Computed values

Compound; Space group; Functional; Result
Pd2PtBi4; C2/m; r2SCAN+rVV10; "V_zz(Pd) -3.50 ×10²¹ V/m²; EFG asymmetry (Pd) 0.04; size of the Pd NMR quadrupolar coupling C_Q 55.9 MHz; highest nuclear quadrupole resonance frequency of palladium 16.8 MHz"
RuI2Br; Amm2; r2SCAN+rVV10; "⟨q_Bader⟩(Ru) 0.58 e; ⟨q_Bader⟩(I) -0.13 e; ⟨q_Bader⟩(Br) -0.31 e"
Ca13Rh2; P-1; r²SCAN; E_form -0.17 eV per atom
C6H16Cl4MnN2; P21/m; r2SCAN+rVV10; "⟨q_Bader⟩(N) -1.08 e; ⟨q_Bader⟩(H) 0.15 e; ⟨q_Bader⟩(Mn) 1.36 e; ⟨q_Bader⟩(C) 0.24 e; ⟨q_Bader⟩(Cl) -0.75 e"
manganese ditelluride; Pnnm; r²SCAN; magnitude of the Mn spin magnetic moment with spin-orbit coupling 4.34 μ_B
CuPt4Se8; F-43m; r²SCAN; DOS at E_F with SOC 0.40 per eV per atom
MgRh4Zn2In; P4/mmm; r²SCAN; bulk modulus B_0 170 GPa
BaCaFeF7; P2/c; r2SCAN+U; E_form -3.63 eV per atom
LiAmCl4; I41/a; HSE06; computed E_g (direct) 2.94 eV
Hf3Ni4Bi4; I-42m; r²SCAN; "m_e* in the ab plane 0.30 m₀; conduction-band effective mass along c 0.86 m₀"
CrFe2Ni; Cmm2; r²SCAN; "Fermi-level DOS projected onto Cr 3d orbitals (per eV per Cr atom) 1.10; Fermi-level DOS projected onto Fe 3d orbitals (per eV per Fe atom) 0.46; Fermi-level DOS projected onto Ni 3d orbitals (per eV per Ni atom) 0.67"
cobalt chromate; Cmcm; r2SCAN+U; "V_zz(Co) 8.94 ×10²¹ V/m²; EFG asymmetry (Co) 0.47; size of the Co NMR quadrupolar coupling C_Q 90.8 MHz; highest nuclear quadrupole resonance frequency of cobalt 19.0 MHz; V_zz(Cr) -1.58 ×10²¹ V/m²; EFG asymmetry (Cr) 0.82"
CaZn2Ga6; P4/mmm; r²SCAN; "V_zz(Ca) 1.26 ×10²¹ V/m²; EFG asymmetry (Ca) 0.00; size of the Ca NMR quadrupolar coupling C_Q 1.24 MHz; highest nuclear quadrupole resonance frequency of calcium 0.266 MHz; V_zz(Zn) -3.26 ×10²¹ V/m²; EFG asymmetry (Zn) 0.00"
Ba5Fe4S11; Pmn21; r2SCAN+rVV10; m_e* 11.00 m₀
Pt5TlAs; P4/mmm; r²SCAN; "Fermi-level DOS projected onto Pt 5d orbitals (per eV per Pt atom) 0.15; Fermi-level DOS projected onto Tl 6s orbitals (per eV per Tl atom) 0.046; Fermi-level DOS projected onto Tl 6p orbitals (per eV per Tl atom) 0.11; Fermi-level DOS projected onto As 4s orbitals (per eV per As atom) 0.034; Fermi-level DOS projected onto As 4p orbitals (per eV per As atom) 0.085"
TlMnSn2Cl8; P-1; r2SCAN+U+rVV10 shifted to the HSE06 gap; "real part of the refractive index at 589 nm with the electric field 22° off the a axis 1.93; principal refractive index at 589 nm (axis inclined 38° to c) 2.12; principal refractive index at 589 nm (26° from b) 2.40"
Ba2SrBiO6; P21/c; r²SCAN; "G-modulus 36.1 GPa; modulus of elasticity in tension 95.7 GPa; ν 0.32; crystal density 6.40 g/cm3; bulk modulus 90.3 GPa; A_U 0.49"
NaMo3O4(PO4)3; P-1; r2SCAN+U; "effective density of states in the valence band at 300 K 2.5e+20 per cm³; valence-band separation E_v1 − E_v2 within the VBM spin channel 0.18 eV; energy offset to the valence-band maximum of the other spin channel 0.07 eV"
Ni12Pt3Zn; P4/mmm; r²SCAN; "⟨q_Bader⟩(Ni) 0.15 e; ⟨q_Bader⟩(Pt) -0.68 e; ⟨q_Bader⟩(Zn) 0.30 e"
Ta2CoRhGe2; Pm; r²SCAN; "n(Ta 5d) per atom summed over filled states 3.9; occupied Ta 5d band center relative to the valence band maximum -2.30 eV; n(Co 3d) per atom summed over filled states 7.9; occupied Co 3d band center relative to the valence band maximum -1.86 eV; n(Rh 4d) per atom summed over filled states 8.2; occupied Rh 4d band center relative to the valence band maximum -3.28 eV"
Mg2MnNbN4; P2/m; r²SCAN; "hyperbolic spectral bandwidth Δ(ħω) 0.24 eV; ⟨ε_2^inter⟩ (800–2500 nm) 3.3"
Mg3Zr2Ga3; Pmmm; r²SCAN; "volume-normalized absorption cross section of a small nanosphere in water (400–700 nm) 14 μm²/μm³; volume-normalized absorption cross section of a small nanosphere in water (700–1350 nm) 5.5 μm²/μm³"
Pt8InAl2; C2/m; r²SCAN; "unscreened plasma energy of the conduction electrons 3.96 eV; lowest of the three principal unscreened plasma energies 3.54 eV; lowest plasmon excitation energy 22.81 eV; plasmonic quality factor −ε_1/ε_2 at 633 nm 0.33; solar absorptivity of the opaque material 36 %; daylight transmittance of a 10 nm film 22 %"
Ti3Co2Au3; P-62m; r²SCAN; DOS at E_F with SOC 0.58 per eV per atom